Crystal & Symmetry & Theory & E$_{mix}$ (ref. ZnS and HgS, both P63mc) [meV per atom] \\
\hline
ZnHgS2 & Pmc21 & MACE-MPA-0 (machine-learned potential) & 12.24 \\